DFT results

Calculations on SrCuGe (space group P63/mmc) with PET-OMAD-S (machine-learned potential) yield a bulk modulus of 55 GPa.
Calculations on TiPt2S3Se3 (space group P3m1) with r2SCAN+D3(BJ) yield a bulk modulus of 45 GPa.